Relaxed structures from a DFT study of these cases:
- an O vacancy with added 2 H near the interface of amorphous HfO2 on monolayer WS2
- an O vacancy near the interface of amorphous HfO2 on monolayer WS2

They can include metastable forms and reference structures, such as a clean host or a free molecule. Learned potentials proposed many of the starting structures, and made any amorphous part.

A periodic cell (H10Hf46O95S32W16), relaxed in r2SCAN+rVV10:
199
Lattice="12.6808 0 0 0 10.9819 0 0 0 19.6542" pbc="T T T"
S 12.519 9.96 1.448
S 1.409 1.717 1.505
S 4.562 1.72 1.511
S 7.724 1.71 1.493
S 10.921 1.717 1.508
S 6.152 4.439 1.511
S 9.333 4.421 1.516
S 12.499 4.435 1.5
S 2.989 4.46 1.521
S 1.406 7.194 1.477
S 4.562 7.218 1.512
S 7.726 7.181 1.478
S 10.911 7.168 1.457
S 3 9.963 1.487
S 6.146 9.969 1.506
S 9.328 9.964 1.459
W 9.319 0.794 3.042
W 9.32 6.276 3.039
W 12.501 6.279 3.043
W 1.408 9.03 3.029
W 7.736 9.023 3.026
W 10.93 9.02 2.993
W 2.985 0.8 3.073
W 6.15 0.801 3.075
W 12.503 0.784 3.057
W 1.403 3.545 3.078
W 4.571 3.543 3.082
W 7.737 3.532 3.07
W 10.918 3.534 3.088
W 2.988 6.297 3.067
W 6.151 6.284 3.059
W 4.572 9.041 3.066
S 9.343 9.91 4.542
S 1.39 1.708 4.625
S 4.564 1.712 4.65
S 7.741 1.701 4.634
S 10.893 1.674 4.634
S 2.993 4.478 4.641
S 6.16 4.466 4.634
S 9.322 4.462 4.635
S 12.498 4.471 4.638
S 1.396 7.21 4.615
S 4.578 7.211 4.63
S 7.743 7.206 4.606
S 10.901 7.206 4.571
S 2.975 9.942 4.624
S 6.171 9.939 4.628
S 12.503 9.913 4.574
H 9.085 10.116 6.708
H 11.192 7.304 7.044
H 2.877 3.112 7.065
H 2.134 1.338 7.159
H 9.068 3.316 7.229
O 12.197 2.481 7.339
O 11.903 10.558 7.337
H 6.364 5.319 7.43
O 12.076 7.368 7.425
O 9.187 10.766 7.411
O 3.63 6.543 7.483
Hf 10.806 1.15 7.643
O 6.732 6.212 7.556
O 5.393 3.78 7.724
O 1.497 4.8 7.675
O 4.272 9.607 7.908
O 8.991 2.703 7.98
O 1.891 9.587 8.039
Hf 3.618 4.638 8.089
Hf 1.253 2.78 8.225
O 5.086 0.952 8.27
Hf 3.066 0.265 8.423
O 10.968 4.811 8.414
O 7.544 8.891 8.495
Hf 12.615 9.141 8.462
Hf 0.028 5.702 8.628
Hf 6.546 2.477 8.678
Hf 3.244 7.988 8.699
Hf 5.948 10.085 8.897
O 1.259 7.368 9.124
O 7.447 0.578 9.272
O 1.107 1.068 9.322
Hf 7.171 6.96 9.282
O 10.664 8.734 9.439
Hf 9.084 9.977 9.433
O 10.489 0.62 9.514
O 3.038 3.046 9.454
O 9.075 6.308 9.471
O 7.422 4.269 9.572
O 5.258 7.91 9.616
Hf 9.546 4.277 9.678
O 0.717 4.088 10.019
O 3.581 5.506 10.023
O 3.132 0.005 10.378
O 0.412 9.579 10.394
O 5.884 2.435 10.538
O 12.116 6.419 10.494
O 11.1 3.095 10.626
O 5.752 10.451 10.825
O 3.031 8.116 10.864
O 8.403 8.451 10.868
Hf 10.155 7.24 10.988
O 8.518 2.557 11.051
O 6.507 6.124 11.108
Hf 1.117 0.41 11.209
Hf 0.853 7.785 11.231
Hf 2.705 3.929 11.269
O 8.834 10.843 11.338
Hf 10.276 1.479 11.379
Hf 4.572 6.701 11.371
Hf 7.051 0.977 11.457
O 10.197 5.225 11.453
Hf 6.768 4.076 11.562
Hf 12.141 4.576 11.68
Hf 3.997 9.982 11.903
O 1.446 5.468 11.96
O 1.739 2.208 12.072
O 4.766 4.378 12.15
O 11.589 8.161 12.163
O 12.007 0.664 12.251
O 5.251 8.428 12.474
O 2.033 10.149 12.529
Hf 8.213 9.212 12.785
O 9.228 7.306 13.016
O 4.495 0.449 13.091
O 6.755 2.377 13.052
O 8.121 4.596 13.055
O 1.441 7.815 13.101
O 7.114 10.815 13.223
O 9.76 1.61 13.349
O 3.703 6.492 13.26
O 12.27 3.492 13.392
O 2.712 3.961 13.604
O 9.91 9.742 13.554
O 12.143 6.063 13.686
Hf 1.734 5.993 14.028
Hf 1.299 2.515 14.146
Hf 11.015 7.862 14.093
Hf 11.14 0.273 14.192
O 5.976 5.877 14.217
Hf 8.483 2.946 14.303
Hf 4.553 4.418 14.408
Hf 8.015 6.203 14.419
Hf 5.024 7.701 14.361
O 7.169 8.245 14.431
Hf 1.571 9.375 14.425
Hf 5.837 0.81 14.472
O 12.209 9.499 14.607
O 1.677 0.471 14.69
O 3.537 9.034 14.849
O 4.734 2.456 15.106
Hf 11.518 4.704 15.209
O 9.956 6.105 15.165
O 0.893 4.474 15.339
O 12.405 1.688 15.372
O 1.364 7.448 15.433
O 10.137 3.199 15.486
O 7.786 4.458 15.543
O 3.343 5.644 15.537
O 7.478 1.718 15.551
O 5.686 10.21 15.699
O 10.137 0.467 15.859
O 9.867 8.65 15.927
O 2.241 2.531 16.113
O 11.952 6.487 16.434
O 5.21 7.712 16.39
O 7.812 6.858 16.51
O 5.258 4.421 16.63
Hf 7.063 8.821 16.625
Hf 1.261 0.656 16.738
O 1.622 9.603 16.679
Hf 3.872 9.433 16.873
Hf 11.191 2.019 17.068
Hf 4.212 2.416 17.093
Hf 10.135 7.048 17.14
O 11.792 4.02 17.192
O 8.04 10.457 17.223
O 3.327 0.466 17.299
Hf 1.2 3.917 17.309
Hf 0.801 7.656 17.289
O 12.043 0.058 17.439
Hf 7.156 5.001 17.355
Hf 10.226 10.115 17.414
Hf 7.719 1.495 17.518
Hf 3.768 5.902 17.479
O 3.039 7.835 17.832
O 5.773 1.514 17.916
O 1.587 5.847 17.902
O 0.525 2.149 18.032
O 11.577 8.399 17.969
O 3.214 3.913 18.089
O 9.718 1.213 18.235
O 7.801 3.376 18.175
O 5.626 9.329 18.182
O 9.135 5.599 18.256
O 8.928 8.44 18.309
O 5.628 6.037 18.549
H 9.511 4.802 18.647
H 5.831 10.18 18.595
H 5.775 6.879 18.998
H 8.776 8.206 19.231

A periodic cell (H10Hf46O95S32W16, charge +1, net moment 1 μB), relaxed in r2SCAN+rVV10:
199
Lattice="12.6808 0 0 0 10.9819 0 0 0 19.6542" pbc="T T T"
S 1.514 1.568 1.514
S 4.66 1.574 1.514
S 7.825 1.565 1.475
S 11.033 1.566 1.5
S 3.089 4.314 1.531
S 6.244 4.304 1.505
S 9.436 4.281 1.494
S 12.613 4.29 1.496
S 7.822 7.04 1.477
S 11.018 7.028 1.452
S 1.514 7.051 1.486
S 4.658 7.078 1.533
S 3.105 9.817 1.498
S 6.248 9.814 1.507
S 9.436 9.815 1.457
S 12.629 9.814 1.456
W 9.421 0.649 3.028
W 9.421 6.131 3.026
W 12.604 6.133 3.041
W 1.513 8.883 3.041
W 7.842 8.879 3.029
W 11.035 8.876 2.995
W 12.609 0.636 3.065
W 3.087 0.652 3.082
W 6.259 0.653 3.065
W 1.505 3.394 3.087
W 4.673 3.399 3.085
W 7.839 3.39 3.05
W 11.02 3.392 3.069
W 3.087 6.149 3.08
W 6.253 6.141 3.066
W 4.676 8.898 3.081
S 9.451 9.772 4.543
S 10.985 1.54 4.616
S 1.491 1.553 4.648
S 4.683 1.56 4.642
S 7.849 1.563 4.616
S 6.271 4.315 4.633
S 9.423 4.316 4.615
S 12.592 4.322 4.633
S 1.491 7.061 4.623
S 4.682 7.063 4.644
S 7.853 7.06 4.604
S 10.998 7.055 4.562
S 3.079 9.795 4.636
S 6.282 9.799 4.631
S 12.604 9.767 4.585
S 3.094 4.33 4.651
H 3.532 2.72 6.673
H 8.902 10.048 6.707
H 11.281 7.397 6.904
H 2.858 2.421 6.974
H 8.95 3.388 7.173
O 11.784 10.584 7.281
O 12.003 2.481 7.396
H 6.241 5.41 7.416
O 12.11 7.464 7.395
O 9.032 10.735 7.37
Hf 10.621 1.137 7.534
O 6.649 6.282 7.556
O 3.502 6.582 7.607
O 1.473 4.603 7.662
O 5.274 3.87 7.804
O 8.884 2.789 7.937
O 4.202 9.792 7.907
O 1.835 9.776 8.052
Hf 3.509 4.693 8.226
O 5.045 1.096 8.295
O 11.048 4.879 8.441
Hf 12.578 9.256 8.449
Hf 3.008 0.505 8.483
O 7.467 8.94 8.514
Hf 0.793 2.856 8.622
Hf 0.066 5.826 8.588
Hf 6.525 2.578 8.683
Hf 3.195 8.17 8.684
Hf 5.901 10.193 8.875
O 1.237 7.485 9.105
O 7.406 0.657 9.261
O 0.979 1.027 9.336
Hf 7.127 7.001 9.278
O 10.385 0.688 9.443
O 2.882 3.009 9.449
O 9.056 6.358 9.427
O 10.626 8.8 9.432
Hf 9.023 10.01 9.424
O 7.402 4.36 9.583
O 5.192 7.984 9.592
Hf 9.538 4.336 9.661
O 0.667 4.252 10.091
O 3.559 5.456 10.112
O 3.095 0.101 10.393
O 0.357 9.636 10.41
O 5.875 2.507 10.545
O 12.109 6.496 10.462
O 11.132 3.135 10.599
O 2.987 8.191 10.828
O 5.712 10.527 10.81
O 8.367 8.483 10.862
O 8.521 2.626 11.014
Hf 10.129 7.301 10.963
O 6.436 6.183 11.106
Hf 0.807 7.862 11.234
Hf 1.074 0.418 11.268
Hf 10.251 1.524 11.342
O 8.804 10.886 11.324
Hf 7.037 1.035 11.449
Hf 2.749 3.937 11.395
O 10.17 5.278 11.42
Hf 4.524 6.819 11.352
Hf 6.748 4.136 11.579
Hf 12.105 4.666 11.746
Hf 3.988 10.071 11.92
O 1.442 5.457 12.019
O 1.692 2.239 12.083
O 11.963 0.691 12.241
O 4.752 4.328 12.211
O 11.551 8.202 12.157
O 5.208 8.497 12.479
O 2.01 10.162 12.532
Hf 8.174 9.242 12.783
O 6.761 2.413 13.045
O 8.115 4.638 13.05
O 9.198 7.342 13.007
O 4.457 0.53 13.1
O 1.401 7.839 13.101
O 3.675 6.537 13.222
O 7.067 10.844 13.198
O 9.729 1.651 13.315
O 12.226 3.511 13.404
O 2.705 3.965 13.639
O 9.866 9.778 13.552
O 12.091 6.077 13.655
Hf 1.727 6.029 14.047
Hf 10.972 7.897 14.094
Hf 11.088 0.312 14.19
Hf 1.259 2.54 14.175
O 5.948 5.907 14.205
Hf 8.463 2.98 14.305
Hf 4.555 4.429 14.446
Hf 7.987 6.239 14.419
Hf 4.99 7.725 14.367
O 7.131 8.274 14.424
Hf 1.532 9.397 14.441
Hf 5.828 0.837 14.486
O 12.169 9.539 14.587
O 1.641 0.496 14.69
O 3.501 9.057 14.853
O 4.717 2.466 15.13
Hf 11.487 4.731 15.219
O 9.926 6.13 15.161
O 0.868 4.506 15.342
O 12.371 1.714 15.383
O 1.313 7.481 15.435
O 7.458 1.743 15.549
O 10.111 3.224 15.492
O 7.745 4.485 15.531
O 3.338 5.71 15.52
O 5.653 10.234 15.691
O 10.101 0.5 15.859
O 9.848 8.672 15.917
O 2.204 2.553 16.123
O 11.918 6.513 16.431
O 5.179 7.737 16.392
O 7.783 6.881 16.502
O 5.226 4.452 16.616
Hf 7.029 8.842 16.637
Hf 1.222 0.678 16.748
O 1.582 9.626 16.68
Hf 3.838 9.459 16.879
Hf 11.158 2.044 17.082
Hf 4.179 2.426 17.108
Hf 10.1 7.072 17.14
O 11.763 4.046 17.196
O 8.012 10.482 17.201
O 3.289 0.488 17.309
Hf 1.167 3.941 17.322
Hf 0.761 7.682 17.299
O 12.007 0.079 17.438
Hf 7.135 5.022 17.354
Hf 10.19 10.139 17.414
Hf 7.694 1.516 17.523
Hf 3.741 5.934 17.479
O 3.005 7.862 17.832
O 5.747 1.533 17.919
O 1.557 5.875 17.893
O 0.491 2.17 18.042
O 11.533 8.418 17.975
O 3.186 3.945 18.079
O 9.688 1.224 18.241
O 7.784 3.395 18.162
O 5.588 9.373 18.177
O 9.1 5.624 18.256
O 8.87 8.463 18.29
O 5.605 6.034 18.54
H 5.786 10.231 18.582
H 9.476 4.839 18.673
H 5.755 6.832 19.063
H 8.723 8.236 19.215

A periodic cell (H10Hf46O95S32W16, charge +2), relaxed in r2SCAN+rVV10:
199
Lattice="12.6808 0 0 0 10.9819 0 0 0 19.6542" pbc="T T T"
S 1.429 1.474 1.512
S 4.582 1.48 1.511
S 7.745 1.47 1.48
S 10.949 1.473 1.506
S 3.005 4.214 1.538
S 6.164 4.21 1.5
S 9.359 4.19 1.493
S 12.535 4.198 1.5
S 10.942 6.937 1.454
S 1.436 6.953 1.49
S 4.572 6.974 1.53
S 7.747 6.952 1.473
S 3.024 9.719 1.497
S 6.169 9.72 1.512
S 9.355 9.724 1.471
S 12.544 9.716 1.46
W 9.339 0.558 3.038
W 7.76 3.299 3.048
W 9.345 6.04 3.025
W 12.524 6.04 3.046
W 1.43 8.785 3.042
W 7.761 8.785 3.035
W 10.953 8.779 3.003
W 12.525 0.54 3.064
W 3.008 0.561 3.075
W 6.174 0.56 3.071
W 1.423 3.296 3.093
W 4.597 3.301 3.085
W 10.941 3.301 3.072
W 3.005 6.048 3.088
W 6.177 6.046 3.06
W 4.599 8.797 3.076
S 1.411 1.452 4.64
S 4.593 1.47 4.646
S 7.764 1.475 4.619
S 10.907 1.45 4.62
S 6.194 4.222 4.628
S 9.343 4.225 4.615
S 12.514 4.232 4.636
S 1.412 6.967 4.629
S 4.606 6.963 4.638
S 7.775 6.963 4.601
S 10.919 6.959 4.572
S 3.006 9.704 4.618
S 6.198 9.704 4.634
S 9.366 9.677 4.553
S 12.52 9.672 4.584
S 3.018 4.219 4.661
H 8.869 10.09 6.691
H 1.883 9.865 6.784
H 8.992 3.424 7.171
H 11.06 7.159 7.158
H 2.355 2.105 7.335
O 11.842 10.643 7.289
O 11.993 2.526 7.356
H 6.298 5.452 7.379
O 9.071 10.747 7.366
Hf 10.622 1.156 7.533
O 11.959 7.357 7.451
O 1.627 9.22 7.452
O 6.7 6.318 7.553
O 3.634 6.668 7.65
O 1.594 4.694 7.685
O 5.316 3.897 7.84
O 8.901 2.821 7.931
O 5.259 1.2 8.209
Hf 3.603 4.811 8.281
O 3.91 10.101 8.252
Hf 12.409 9.182 8.398
Hf 0.848 2.901 8.45
O 11.074 4.892 8.46
O 7.463 8.978 8.511
Hf 6.69 2.679 8.681
Hf 0.108 5.821 8.665
Hf 3.13 8.25 8.657
Hf 3.338 1.128 8.791
Hf 5.868 10.207 8.879
O 1.235 7.512 9.139
O 7.434 0.637 9.29
O 1.138 1.128 9.262
Hf 7.171 7.021 9.283
O 10.394 0.708 9.438
O 9.107 6.416 9.438
O 10.609 8.816 9.415
Hf 8.989 10.051 9.436
O 3.082 3.053 9.533
O 5.218 8.093 9.517
O 7.455 4.452 9.594
Hf 9.59 4.381 9.695
O 0.65 4.209 10.009
O 3.602 5.504 10.185
O 0.419 9.748 10.234
O 5.934 2.548 10.511
O 12.165 6.533 10.525
O 3.135 0.399 10.601
O 11.131 3.162 10.635
O 2.997 8.336 10.77
O 5.654 10.602 10.792
O 8.374 8.507 10.871
O 8.527 2.649 10.968
Hf 10.156 7.326 10.997
O 6.405 6.219 11.089
Hf 1.08 0.517 11.218
Hf 0.799 8.02 11.232
Hf 10.261 1.544 11.345
Hf 4.54 6.999 11.288
O 8.818 10.908 11.345
Hf 7.052 1.057 11.444
O 10.213 5.316 11.433
Hf 2.88 3.964 11.521
Hf 6.779 4.166 11.601
Hf 12.162 4.661 11.749
O 1.475 5.369 12.042
Hf 3.962 10.179 12.007
O 1.695 2.312 12.1
O 11.58 8.318 12.139
O 11.977 0.723 12.22
O 4.827 4.197 12.301
O 5.207 8.58 12.487
O 1.916 10.163 12.469
Hf 8.195 9.269 12.797
O 6.825 2.418 13.046
O 8.158 4.661 13.047
O 9.242 7.371 13.008
O 3.709 6.539 13.109
O 1.454 7.841 13.065
O 4.434 0.613 13.184
O 7.037 10.843 13.172
O 9.749 1.681 13.311
O 12.239 3.54 13.432
O 12.117 6.119 13.634
O 9.879 9.813 13.571
O 2.77 3.975 13.704
Hf 1.775 6.051 14.031
Hf 11.001 7.927 14.111
Hf 11.114 0.346 14.186
Hf 1.284 2.566 14.192
O 5.986 5.916 14.176
Hf 8.5 3.009 14.324
Hf 4.986 7.703 14.346
Hf 8.014 6.267 14.425
O 7.141 8.288 14.411
Hf 1.544 9.417 14.426
Hf 5.883 0.867 14.513
Hf 4.627 4.425 14.489
O 12.192 9.569 14.584
O 1.665 0.517 14.674
O 3.531 9.101 14.793
O 4.774 2.478 15.187
Hf 11.524 4.763 15.207
O 9.95 6.146 15.16
O 0.913 4.548 15.343
O 12.401 1.737 15.389
O 1.342 7.512 15.406
O 10.146 3.253 15.497
O 7.754 4.512 15.531
O 3.432 5.83 15.464
O 7.501 1.768 15.569
O 5.677 10.278 15.711
O 10.135 0.527 15.856
O 9.89 8.685 15.906
O 2.227 2.572 16.133
O 11.949 6.561 16.395
O 5.196 7.774 16.363
O 7.808 6.907 16.495
O 5.252 4.499 16.62
Hf 7.046 8.865 16.634
O 1.611 9.651 16.648
Hf 1.241 0.702 16.745
Hf 3.865 9.493 16.849
Hf 11.184 2.075 17.086
Hf 4.199 2.432 17.143
Hf 10.133 7.09 17.142
O 11.794 4.085 17.189
O 8.042 10.502 17.182
O 3.308 0.508 17.319
Hf 1.194 3.969 17.325
Hf 0.79 7.715 17.279
O 12.035 0.1 17.437
Hf 7.166 5.053 17.364
Hf 10.218 10.162 17.405
Hf 3.776 5.982 17.461
Hf 7.718 1.533 17.551
O 3.033 7.902 17.811
O 1.591 5.913 17.86
O 5.772 1.554 17.955
O 0.508 2.197 18.041
O 11.563 8.435 17.972
O 3.215 3.99 18.067
O 9.715 1.241 18.241
O 7.811 3.419 18.161
O 5.606 9.383 18.169
O 9.128 5.646 18.256
O 8.897 8.485 18.275
O 5.635 6.087 18.528
H 5.8 10.234 18.59
H 9.501 4.864 18.681
H 5.788 6.883 19.052
H 8.761 8.28 19.206

A periodic cell (H10Hf46O95S32W16, charge +2), relaxed in r2SCAN+rVV10:
199
Lattice="12.6808 0 0 0 10.9819 0 0 0 19.6542" pbc="T T T"
S 1.467 1.391 1.545
S 4.615 1.395 1.547
S 7.779 1.388 1.506
S 10.986 1.391 1.533
S 6.195 4.131 1.525
S 9.394 4.113 1.51
S 12.575 4.12 1.526
S 1.475 6.874 1.526
S 7.78 6.875 1.498
S 10.981 6.861 1.482
S 3.057 9.638 1.533
S 6.2 9.636 1.541
S 9.391 9.643 1.504
S 12.583 9.635 1.493
S 3.043 4.132 1.571
S 4.602 6.897 1.566
W 9.378 5.962 3.047
W 10.99 8.701 3.035
W 3.042 0.473 3.114
W 6.21 0.477 3.1
W 9.373 0.48 3.067
W 12.562 0.459 3.095
W 1.459 3.215 3.124
W 4.633 3.219 3.118
W 7.796 3.22 3.069
W 10.978 3.225 3.092
W 3.042 5.966 3.123
W 6.213 5.967 3.087
W 12.561 5.96 3.075
W 1.467 8.706 3.08
W 4.63 8.72 3.114
W 7.795 8.705 3.064
S 7.798 1.399 4.645
S 10.945 1.379 4.645
S 9.378 4.147 4.634
S 7.811 6.882 4.628
S 10.951 6.877 4.597
S 9.399 9.598 4.583
S 12.556 9.593 4.621
S 1.443 1.371 4.671
S 4.632 1.386 4.681
S 3.055 4.135 4.696
S 6.234 4.143 4.653
S 12.547 4.151 4.662
S 1.448 6.884 4.662
S 4.644 6.883 4.67
S 3.035 9.617 4.669
S 6.235 9.623 4.666
H 8.926 10.146 6.666
H 11.25 7.31 6.959
H 9.068 3.473 7.161
H 6.294 5.479 7.349
O 11.902 10.624 7.311
H 2.308 1.947 7.354
O 12.099 2.544 7.422
O 12.098 7.431 7.409
O 9.13 10.79 7.355
Hf 10.737 1.165 7.52
O 6.661 6.344 7.578
O 3.623 6.576 7.599
O 1.605 4.646 7.67
O 5.366 3.806 7.808
O 8.954 2.892 7.936
O 4.23 9.785 7.857
O 1.826 9.639 7.951
Hf 3.624 4.707 8.267
Hf 2.843 0.337 8.388
O 11.062 4.929 8.403
O 4.841 1.143 8.472
O 7.495 8.988 8.495
Hf 12.545 9.2 8.454
Hf 0.959 2.884 8.566
Hf 0.12 5.809 8.599
Hf 6.8 2.758 8.695
Hf 3.242 8.129 8.673
Hf 5.889 10.146 8.903
O 1.299 7.446 9.101
O 7.345 0.703 9.158
O 1.013 1.031 9.294
H 4.669 1.707 9.259
Hf 7.186 7.043 9.295
O 10.407 0.742 9.424
O 9.117 6.444 9.416
O 10.638 8.865 9.419
Hf 9.034 10.078 9.392
O 2.976 3.115 9.541
O 7.464 4.49 9.572
O 5.25 8.082 9.603
Hf 9.619 4.428 9.662
O 0.65 4.247 10.052
O 3.632 5.54 10.119
O 3.083 0.048 10.324
O 12.133 6.54 10.44
O 0.417 9.64 10.374
O 5.911 2.595 10.476
O 11.112 3.21 10.634
O 3.027 8.213 10.827
O 5.721 10.586 10.811
O 8.495 2.658 10.902
O 8.386 8.543 10.852
Hf 10.163 7.375 10.975
O 6.477 6.243 11.116
Hf 0.859 7.871 11.231
Hf 1.087 0.455 11.257
Hf 10.254 1.573 11.316
O 8.781 10.956 11.277
Hf 7.028 1.094 11.433
Hf 2.805 3.998 11.431
O 10.204 5.359 11.432
Hf 4.564 6.878 11.391
Hf 6.772 4.198 11.598
Hf 12.134 4.713 11.752
Hf 3.991 10.12 11.911
O 1.47 5.515 11.993
O 1.736 2.273 12.073
O 11.599 8.251 12.148
O 11.968 0.73 12.19
O 4.792 4.383 12.223
O 5.229 8.569 12.489
O 2.023 10.226 12.53
Hf 8.185 9.303 12.777
O 6.787 2.477 13.009
O 8.148 4.687 13.038
O 9.226 7.406 13.002
O 4.491 0.607 13.05
O 1.442 7.892 13.099
O 3.706 6.587 13.235
O 7.092 10.914 13.188
O 9.736 1.718 13.276
O 12.27 3.556 13.396
O 9.889 9.844 13.513
O 2.735 4.022 13.648
O 12.128 6.127 13.653
Hf 1.746 6.084 14.053
Hf 10.997 7.955 14.088
Hf 11.106 0.379 14.167
Hf 1.298 2.585 14.177
O 5.976 5.971 14.201
Hf 8.484 3.033 14.31
Hf 8.016 6.3 14.419
Hf 5.021 7.796 14.385
O 7.159 8.332 14.422
Hf 1.548 9.45 14.445
Hf 5.837 0.883 14.478
Hf 4.583 4.498 14.479
O 12.187 9.611 14.562
O 1.679 0.546 14.692
O 3.513 9.101 14.855
O 4.737 2.516 15.129
O 9.956 6.179 15.149
Hf 11.514 4.78 15.22
O 0.894 4.557 15.344
O 12.398 1.762 15.368
O 1.31 7.533 15.432
O 7.466 1.794 15.531
O 10.136 3.271 15.475
O 7.762 4.541 15.519
O 3.353 5.774 15.533
O 5.661 10.269 15.66
O 10.121 0.554 15.831
O 9.894 8.716 15.89
O 2.228 2.604 16.126
O 11.938 6.546 16.447
O 5.199 7.788 16.407
O 7.813 6.933 16.492
O 5.248 4.51 16.606
Hf 7.044 8.893 16.648
Hf 1.243 0.727 16.749
O 1.595 9.673 16.678
Hf 3.848 9.509 16.884
Hf 11.181 2.088 17.072
Hf 4.198 2.471 17.111
Hf 10.12 7.119 17.135
O 11.784 4.085 17.189
O 8.037 10.536 17.155
O 3.307 0.537 17.311
Hf 1.189 3.989 17.326
Hf 0.775 7.727 17.306
O 12.024 0.125 17.42
Hf 7.165 5.073 17.354
Hf 10.211 10.187 17.386
Hf 7.713 1.562 17.51
Hf 3.762 5.986 17.494
O 3.018 7.913 17.837
O 5.769 1.569 17.913
O 1.578 5.923 17.896
O 0.51 2.214 18.038
O 11.542 8.466 17.971
O 7.807 3.438 18.147
O 3.213 3.996 18.081
O 9.706 1.263 18.222
O 5.601 9.472 18.165
O 9.124 5.667 18.252
O 8.873 8.52 18.263
O 5.639 6.063 18.542
H 5.781 10.35 18.537
H 9.503 4.89 18.682
H 5.798 6.809 19.133
H 8.751 8.343 19.203
